ZrSeTe [P21/m], sheet, 2 layers; HSE06+D3(BJ); VBM depth below vacuum: 5.23 eV
Mg3Zr4 [I4/mmm]; EAM (force field); Voigt–Reuss–Hill shear modulus: 28.65 GPa; E_Hill: 76.75 GPa; elastic stiffness constant C11: 139.5 GPa; elastic stiffness constant C12: 41.28 GPa; elastic stiffness constant C13: 66.21 GPa; elastic stiffness constant C33: 94.67 GPa